{"formula": "amorphous indium gallium zinc oxide with an atomic ratio of In:Ga:Zn = 4:1:1", "case": "O atom (of a hydroxyl; neighbours In at 2.21 Å (which has 6 O), In at 2.25 Å (6 O), In at 2.30 Å (6 O); H at 1.018 Å; 1.02 Å from the defect) at interstitial H (charge +1; as a hydroxyl; nearest metals In at 2.5 Å, In at 2.6 Å, In at 2.6 Å, In at 2.7 Å and Ga at 2.8 Å)", "xc": "LAK on r2SCAN geometries", "remark": "such values missed their lab check; a learned potential made the glass", "NQCC C_Q for ¹⁷O [MHz]": -3.92, "EFG tensor asymmetry": 0.58}